compound & symmetry & system & method & remark & result \\
\hline
aqueous cleavage of the Si-Si bond of Si(OSiH3)2(SiH3)-SiH3 (a cluster model of silicon under its native oxide) by F⁻ & - & 3 additional explicit water molecules, 1 M etchant, associative mechanism & r2SCAN-D4/SMD//B3LYP-D4 & this method missed its lab check; B3LYP-D4 and ωB97M-V disagree, so the saddle may be misplaced & overall free-energy barrier ΔG‡ (25 °C, largest climb from the reactants or any earlier minimum) 57.8 kJ mol⁻¹; log10(k$_{Eyring}$/s⁻¹) per bond at 25 °C with 1 mol/L etchant 2.7 \\
alpha-quartz SiO2 & P3221 & S on O's site next to Zr on Si's site, charge -1, spin 1/2, about C1 symmetry, nucleus: S with 1 Si at 2.02 Å and 1 Zr at 2.47 Å, part of the defect, 2.47 Å from the atom with the most spin & HSE06 hybrid DFT & - & ³³S nuclear quadrupole coupling constant -16.4 MHz; η$_{Q}$ 0.30; ∫(ρ↑ − ρ↓) dV over the atom's Voronoi cell 0.055 electrons; p-projected spin magnetization within the atom's PAW sphere 0.016 electrons; N$_{d}$↑ − N$_{d}$↓ in the atom's PAW sphere 0.007 electrons \\
Si(111) capped by a monolayer of F, one on each topmost Si & - & etch step (*Si)2SiF2 + Br(g) → (*Si)SiBrF2 + *Si• (Br• breaking the Si-Si back bond; once the site has reacted with 1 F2), 1.15 nm² slab cell & RPBE//r2SCAN+rVV10 & not checked against measurements; an adsorbed atom starts beneath the surface; without the halogen atom's spin-orbit coupling & E$_{ads}$ of the reactant prior to reaction (more negative = stronger binding) 0.14 eV \\
reaction Ir(cod)(Cp)* → Ir(cyclo[CCHCHCHCH])(cod)* + H* on Ir(211) precovered with 7.7 O per nm² & - & 1.82 nm² cell, cod: 1,5-cyclooctadiene & harmonic transition-state theory on r2SCAN+rVV10//rev-vdW-DF2 & the same calculation in rev-vdW-DF2 missed its lab check on clean surfaces' barriers; the barrier may be too low, as DFT didn't follow the whole path; any barrier to entering the layer is left out; may be too fast, as any rise to the separated fragments isn't counted & log10 of the reactive sticking coefficient at 300 °C, neglecting site blocking by the layer 0.0 \\
gaseous Pt(CH3O)2(cod) & - & cod: 1,5-cyclooctadiene & ωB97X-D3(BJ) & - & permanent electric dipole moment (μ) 5.54 D \\
gas-phase ion-pair formation e⁻ + TiH(vinyl)3 → Ti(vinyl)3⁺ + H⁻ + e⁻ & - & - & ωB97M-V//ωB97X-D3(BJ) & not checked against measurements & reaction threshold energy from thermochemistry at 0 K 7.83 eV \\
polar orthorhombic (Pca21) Hf0.5Zr0.5O2 with Ba on 6.25% of the cation sites and Nb on 12.5% of the cation sites & - & stress-free, one quasi-random Hf13Zr13Nb4Ba2O64 cell, uniform polarization reversal with oxygen crossing the cation planes, through Pbcm & r2SCAN+rVV10 & this method missed its lab check; real films switch at far lower fields & intrinsic coercive field for forward switching, from the steepest slope of the energy path 12.4 MV/cm; intrinsic coercive field from the maximum slope of the switching path, backward 14.0 MV/cm \\
polar Pca2₁ phase of ZrO$_{2}$ with 3.12 cat.% Sc and H on 1.56% of anion sites & - & zero external stress, random alloy modelled by one Zr$_{31}$ScO$_{63}$H SQS & r2SCAN meta-GGA & not checked against measurements & direction-averaged optical permittivity 5.04 \\
non-crystalline GeSe$_{2}$ & - & reaction Ge-Se + HBr → Ge-Br + H-Se of one molecule with one Ge-Se bond, at one 2.51 Å bond picked as typical, with the attacked Ge bonded to 3 Se and 1 Ge, and the leaving Se to 3 Ge at angles of 105° and 111° to the bond & transition-state theory on r2SCAN+rVV10 & not checked against measurements; a learned potential made the glass; may be several orders of magnitude too high; the highest of 2 saddles; a higher saddle may lie on the way; no tunnelling or back reaction & log10 of the rate constant in s⁻¹ from the pre-reaction complex at 25 °C -9.3; common logarithm of the rate per bond in s⁻¹ at sorption equilibrium with 1 bar of gas at 25 °C -9.4 \\
one added water molecule, intact or split into two hydroxyls, in amorphous Ga-Zn oxide (Ga:Zn = 2:1) & - & Fermi level at the conduction band minimum, versus a gas-phase water molecule & r2SCAN meta-GGA & a learned potential made the glass; not checked against measurements, and a related check on crystals missed; without dispersion & σ(E$_{f}$) over sites next to voids, two-hydroxyl form, q = 0 0.37 eV; σ(E$_{f}$) over sites next to voids, molecular form, q = 0 0.11 eV \\
reaction Mo(CH2CHCH2)Cp(CO)2* → MoCp(CO)2* + CH2CHCH2* on Mo(110) precovered with 4.6 O per nm² & - & slab cell with a surface area of 1.75 nm² & harmonic transition-state theory on RPBE//rev-vdW-DF2 & may be too fast, as any rise to the separated fragments isn't counted & log10 k$_{f}$(200 °C) in s⁻¹ 8.2; log10 k$_{f}$(300 °C) in s⁻¹ 9.0; log10 k$_{f}$(400 °C) in s⁻¹ 9.6 \\
freestanding HfO$_{2}$ membrane with (011) faces and 8 cation layers, derived from the polar oIII polymorph (Pca2_1) & - & polar axis [001], F-substituted surfaces, 3 O per 37 Å² on each face exchanged for 2 F apiece & r2SCAN+rVV10 & not checked against measurements; the k-mesh can miss a band edge & electron affinity of the P+ face measured from the bulk E$_{C}$ 4.01 eV \\
single N atom inserted into amorphous Al$_{60}$Ti$_{40}$ & - & in one cell, at the most stable site, with nearby atoms Ti 1.98, Ti 2.00, Al 2.10, Ti 2.10, Ti 2.15, Ti 2.18 Å away, without zero-point energy & r2SCAN meta-GGA & not checked against measurements; a learned potential made the glass & solution energy per atom at the most stable site relative to N$_{2}$ gas -3.07 eV \\
C diffusion along the Σ7 (111) twist grain boundary in fcc Cu & - & - & RPBE & the same calculation in r2SCAN missed its lab check & interstitial C migration energy along [3-2-1] 0.70 eV; interstitial C migration energy along [14-5] 0.70 eV \\
Ge–Si oxidation reaction between ClO⁻ and the Ge(SiH$_{3}$)$_{3}$–SiH$_{3}$ molecular cluster model of SiGe in aqueous solution & - & stepwise oxidation mechanism, 3 additional explicit waters, etchant concentration 1 mol/L & B3LYP-D4/C-PCM & this method missed its lab check; only the oxidant's O transfer was searched, and its Cl transfer may be much faster; ωB97M-V's barriers for Ge and SiGe are far above those from measured etch rates & Gibbs free energy increase at 25 °C between the two points that define the ωB97M-V barrier 59.4 kJ mol⁻¹ \\
amorphous oxide of In and Zn in the atomic ratio 2:1 & - & Zn atom (bonded to 4 O; 2.28 Å from the defect) at an O vacancy with one H 2.7 Å away (charge -1; as H on metal; the missing O was bonded to 3 In and 1 Zn; the metals nearest to the vacant site are In at 1.5 Å, In at 2.1 Å, Zn at 2.2 Å, In at 2.4 Å and In at 3.7 Å) & r2SCAN meta-GGA & such values missed their lab check; a learned potential made the glass; it may ionize in a larger cell; metals trap two of the electrons, and in HSE06 such forms are almost never as stable as charge +1; the sign means little, as η is near 1 & ⁶⁷Zn quadrupolar coupling constant C_Q 13.7 MHz; asymmetry parameter η of the electric field gradient tensor 0.96 \\